Simulation summary

At the LDA level, Sc2Zr2SeS5 (space group Pm) (remark: doubtful: it includes the strain energy of another functional's geometry) shows an energy of formation of -1.86 eV/atom.

According to SevenNet-0 (machine-learned potential), Pd3Ni7 (space group #12) has an energy of formation of 0.07 eV/atom.

At the r²SCAN+SOC level, CaRu2C2 (space group #139) shows an energy of formation of 0.03 eV/atom.

At the r²SCAN+SOC level, ZrTiSn (space group #189) (remark: doubtful: it includes the strain energy of another functional's geometry) shows an energy of formation of -0.51 eV/atom.

At the r²SCAN level, Ta2NbW5 (space group P2/m) shows an energy of formation of -0.07 eV/atom.

At the SevenNet-0 (machine-learned potential) level, TiPt5Au3 (space group #44) shows an energy of formation of -0.31 eV/atom.

According to GGA-PBEsol, trirutile-type NiTa2O6 has an energy of formation of -2.40 eV/atom.

At the SCAN+rVV10 level, NbVO5 (space group Pnma) (remark: doubtful: it includes the strain energy of another functional's geometry) shows an energy of formation of -2.79 eV/atom.

According to HSE, Rb2TeBrCl3I2 (space group #8) has an energy of formation of -1.15 eV/atom.

At the r²SCAN+D3(BJ) level, AlB3N2P2 (space group #8) shows an energy of formation of -0.40 eV/atom.

According to r²SCAN, Rb3BAs2 (space group C2/c) has an energy of formation of -0.51 eV/atom.

At the r²SCAN+D3(BJ)-ATM level, an ultrathin sheet of BiSb3Se4Te2 (space group #8) (1 ML) shows an energy of formation of -0.18 eV/atom.